Calculated properties

| Crystal | Case | Functional | Work function [eV] |
|---|---|---|---|
| Ta2WSi6 | (001) film, about 13 Å thick ({0001} on the underlying hexagonal axes), with V for the outermost Ta | PBE | 4.30 |